First-principles data

We ran transition-state theory on HSE06-D3(BJ)//r²SCAN+rVV10 on the reaction Si-H* + RuO4 → Si-(RuO4·H)* on β-Si3N4(0001) with 6.0 Si-H and 6.0 NH per nm² (1.50 nm² cell, gas at 10 Pa) (remark: r2SCAN+rVV10 missed its lab check on sticking probabilities; an electron probably moves on adsorption) and found that its log10 of the net rate per site in s⁻¹, ignoring competing reactions (150 °C) is 3.7, its log10 of the net rate per site in s⁻¹, ignoring competing reactions (250 °C) is 3.2, its log10 of the net rate per site in s⁻¹, ignoring competing reactions (350 °C) is 2.9 and its log10 of the net rate per site in s⁻¹, ignoring competing reactions (450 °C) is 2.7.